Computed values

ωB97M-V/SMD//B3LYP-D4 with 12 explicit outer waters predicts that [Bi(C₆H₆O₇)(H₂O)₅]⁺(aq) (dodecahedral, singlet, ligand bound by 1 alcohol OH and 2 carboxyl O, protonated at carboxyl O and coordinated alcohol O; ligand, in any protonation state: citrate) has a total intrinsic atomic orbital charge on the outer waters of 0.34 e.
ωB97M-V/SMD//B3LYP-D4 with 12 explicit outer waters gives [Sn(C₂HO₄)(H₂O)₃]⁺(aq) (roughly square pyramidal, singlet, ligand bound by 2 carboxyl O, protonated at carboxyl O; ligand, in any protonation state: oxalate) a total intrinsic atomic orbital charge on the outer waters of 0.44 e.
ωB97M-V/SMD//B3LYP-D4 with 12 explicit outer waters gives the triply charged cation [Ce(CH₄N₂O)(H₂O)₇]³⁺ in water (dodecahedral, doublet, ligand bound by 1 carbonyl O; ligand, in any protonation state: urea) a total intrinsic atomic orbital charge on the outer waters of 0.64 e.
ωB97M-V/SMD//B3LYP-D4 with 12 explicit outer waters predicts that aqueous-phase [Ce(C₂H₄NO₂)₃(H₂O)₃] (tricapped trigonal prismatic, doublet, ligand bound by 3 amine N and 3 carboxyl O; ligand, in any protonation state: glycinate) has a total intrinsic atomic orbital charge on the outer waters of -0.28 e.
ωB97M-V/SMD//B3LYP-D4 with 12 explicit outer waters gives [Ce(C₄H₅NO₄)(H₂O)₆]⁺(aq) (tricapped trigonal prismatic, doublet, ligand bound by 1 amine N and 2 carboxyl O; ligand, in any protonation state: L-aspartate) a total intrinsic atomic orbital charge on the outer waters of 0.20 e.
ωB97M-V/SMD//B3LYP-D4 with 12 explicit outer waters predicts that aqueous [Zr(C2H3O2)2(H2O)4]²⁺ (dodecahedral, singlet, ligand bound by 4 carboxyl O; ligand, in any protonation state: acetate) has a total intrinsic atomic orbital charge on the outer waters of 0.64 e.
ωB97M-V/SMD//B3LYP-D4 with 12 explicit outer waters predicts that [Ge(H₃SiO₄)(H₂O)₂]⁺(aq) (trigonal pyramidal, singlet, ligand bound by 1 O, protonated at O ×3; ligand, in any protonation state: silicate) (remark: a structure keeps a stray imaginary mode) has a total intrinsic atomic orbital charge on the outer waters of 0.47 e.
ωB97M-V/SMD//B3LYP-D4 with 12 explicit outer waters gives the [Hg(C₃H₂O₄)₂(H₂O)₂]²⁻ dianion in the aqueous phase (trigonal bipyramidal, singlet, ligand bound by 3 carboxyl O; ligand, in any protonation state: malonate) a total intrinsic atomic orbital charge on the outer waters of -0.46 e.
ωB97M-V/SMD//B3LYP-D4 with 12 explicit outer waters predicts that [Ge(C₂H₂O₃)(OH)₃]− in water (trigonal bipyramidal, singlet, ligand bound by 1 alcohol O and 1 carboxyl O; ligand, in any protonation state: glycolate) has a total intrinsic atomic orbital charge on the outer waters of -0.36 e.
ωB97M-V/SMD//B3LYP-D4 with 12 explicit outer waters predicts that aqueous [Cu(HO2)(H2O2)(O2)(H2O)] (square planar, triplet, ligand bound by 2 O and 1 OH, protonated at O ×2 and coordinated O; ligand, in any protonation state: peroxide) (remark: a ligand is largely a radical, so the oxidation state is only formal; a species may have a lower form; a species often fell apart among outer waters) has a total intrinsic atomic orbital charge on the outer waters of 0.08 e.
ωB97M-V/SMD//B3LYP-D4 with 12 explicit outer waters predicts that aqueous-phase [Hg(C₅H₇O₂)(OH)(H₂O)] (T-shaped, singlet, ligand bound by 1 C; ligand, in any protonation state: acetylacetonate) has a total intrinsic atomic orbital charge on the outer waters of -0.14 e.
ωB97M-V/SMD//B3LYP-D4 with 12 explicit outer waters predicts that aqueous [Bi(C3H4N2)2(H2O)6]³⁺ (dodecahedral, singlet, ligand bound by 2 ring N, protonated at ring N ×2; ligand, in any protonation state: pyrazole) has a total intrinsic atomic orbital charge on the outer waters of 0.66 e.
ωB97M-V/SMD//B3LYP-D4 with 12 explicit outer waters predicts that aqueous [HfF(OH)4(H2O)]⁻ (octahedral, singlet) has a total intrinsic atomic orbital charge on the outer waters of -0.21 e.
ωB97M-V/SMD//B3LYP-D4 with 12 explicit outer waters predicts that the [Si(C₂O₄)₃]²⁻ dianion in the aqueous phase (octahedral, singlet, ligand bound by 6 carboxyl O; ligand, in any protonation state: oxalate) has a total intrinsic atomic orbital charge on the outer waters of -0.26 e.
ωB97M-V/SMD//B3LYP-D4 with 12 explicit outer waters gives [Ti(C₆H₄O₂)(OH)(H₂O)₄]⁺(aq) (pentagonal bipyramidal, singlet, ligand bound by 2 phenolic O; ligand, in any protonation state: catecholate) a total intrinsic atomic orbital charge on the outer waters of 0.35 e.
ωB97M-V/SMD//B3LYP-D4 with 12 explicit outer waters predicts that aqueous [TaO(C6H8N3O2)(OH)2] (octahedral, singlet, ligand bound by 1 amine N, 1 carboxyl O and 1 ring N, protonated at ring N; ligand, in any protonation state: L-histidinate) has a total intrinsic atomic orbital charge on the outer waters of -0.12 e.
ωB97M-V/SMD//B3LYP-D4 with 12 explicit outer waters gives aqueous-phase [Zr(C₆H₈N₃O₂)(OH)₃(H₂O)] (capped octahedral, singlet, ligand bound by 1 amine N, 1 carboxyl O and 1 ring N, protonated at ring N; ligand, in any protonation state: L-histidinate) a total intrinsic atomic orbital charge on the outer waters of -0.21 e.